Simulation summary

K2HgSiTe4 (P42/mcm), P-42m order with 0% unlike pairs
functional: LDA
remark: doubtful: it includes the strain energy of another functional's geometry
ΔE relative to the I-42m configuration: 45.51 meV atom⁻¹

As<sub>4</sub>Ga<sub>2</sub>MgSi (Ama2, orthorhombic)
functional: LC-ωPBE
remark: doubtful: it includes the strain energy of another functional's geometry
ΔE relative to the I-42m configuration: 58.50 meV atom⁻¹

Cu<sub>2</sub>GeHgS<sub>4</sub> (P1, triclinic)
functional: WC
remark: doubtful: it includes the strain energy of another functional's geometry
ΔE relative to the I-42m configuration: 75.82 meV atom⁻¹

Ag<sub>3</sub>AlS<sub>4</sub> (Amm2, orthorhombic)
functional: r2SCAN-L
remark: doubtful: it includes the strain energy of another functional's geometry
ΔE relative to the I-42m configuration: 18.55 meV atom⁻¹

Cu3SbSe4 (Pmm2)
functional: RPA@r2SCAN
ΔE relative to the I-42m configuration: 84.45 meV atom⁻¹

CuMg<sub>2</sub>S<sub>4</sub>Sc (Pmm2, orthorhombic)
functional: optB88-vdW
remark: doubtful: it includes the strain energy of another functional's geometry
ΔE relative to the I-42m configuration: 48.47 meV atom⁻¹

Cl<sub>4</sub>Cu<sub>2</sub>Mg (Ama2, orthorhombic)
functional: BEEF-vdW
remark: doubtful: this method may have relaxed the cell to another structure than the given one
ΔE relative to the I-42m configuration: 11.26 meV atom⁻¹

AgCd2AlS4 (C2)
functional: r²SCAN
ΔE relative to the I-42m configuration: 9.429 meV atom⁻¹

CuNa<sub>2</sub>S<sub>4</sub>Sb (Pmm2, orthorhombic)
functional: BEEF-vdW
remark: doubtful: it includes the strain energy of another functional's geometry
ΔE relative to the I-42m configuration: 110.7 meV atom⁻¹

Hg<sub>3</sub>MgSe<sub>4</sub> (Pc, monoclinic)
functional: PBEsol
ΔE relative to the I-42m configuration: -1.858 meV atom⁻¹

CdCu<sub>2</sub>GeTe<sub>4</sub> (C2, monoclinic)
functional: PBEsol
ΔE relative to the I-42m configuration: 12.57 meV atom⁻¹

CdHg<sub>2</sub>MgSe<sub>4</sub> (Pmm2, orthorhombic)
functional: PBEsol+D3
remark: doubtful: it includes the strain energy of another functional's geometry
ΔE relative to the I-42m configuration: -0.872 meV atom⁻¹

CdCu<sub>2</sub>S<sub>4</sub>Sn (C2, monoclinic)
functional: PBEsol
ΔE relative to the I-42m configuration: 3.142 meV atom⁻¹

Cu3SbTe4 (Pmm2), Amm2 order
functional: r²SCAN
remark: doubtful: it includes the strain energy of another functional's geometry
ΔE relative to the I-42m configuration: 49.41 meV atom⁻¹

Ag3BiO4 (Amm2)
functional: r²SCAN
remark: doubtful: it includes the strain energy of another functional's geometry
ΔE relative to the I-42m configuration: -2.532 meV atom⁻¹

Cu₂HgSnTe₄ (C2, monoclinic)
functional: HSE06
ΔE relative to the I-42m configuration: 3.872 meV atom⁻¹

AlCu<sub>2</sub>GaS<sub>4</sub> (C2, monoclinic)
functional: WC
remark: doubtful: it includes the strain energy of another functional's geometry
ΔE relative to the I-42m configuration: -8.374 meV atom⁻¹

BeCu<sub>2</sub>Se<sub>4</sub>Si (Pmm2, orthorhombic)
functional: r²SCAN
ΔE relative to the I-42m configuration: 36.55 meV atom⁻¹

Ga<sub>4</sub>GeSb<sub>2</sub>Te (Fmm2, orthorhombic), ordered variant in Fmm2
functional: MS2
remark: doubtful: it includes the strain energy of another functional's geometry
ΔE relative to the I-42m configuration: 10.95 meV atom⁻¹

Ag<sub>2</sub>Li<sub>2</sub>S<sub>4</sub>Ti (Cm, monoclinic)
functional: PBE0
remark: doubtful: it includes the strain energy of another functional's geometry
ΔE relative to the I-42m configuration: -14.98 meV atom⁻¹

Mg2AgAlS4 (Aem2)
functional: LDA
remark: doubtful: it includes the strain energy of another functional's geometry
ΔE relative to the I-42m configuration: 24.34 meV atom⁻¹

CrS<sub>4</sub>Zn<sub>2</sub> (P1, triclinic)
functional: BEEF-vdW
remark: not the ground state; doubtful: it includes the strain energy of another functional's geometry
ΔE relative to the I-42m configuration: 72.62 meV atom⁻¹

In4PAsSb2 (Ama2)
functional: PBEsol
ΔE relative to the I-42m configuration: 0.293 meV atom⁻¹

BeCu<sub>2</sub>S<sub>4</sub>Si (Ama2, orthorhombic)
functional: HISS
remark: doubtful: it includes the strain energy of another functional's geometry
ΔE relative to the I-42m configuration: 0.695 meV atom⁻¹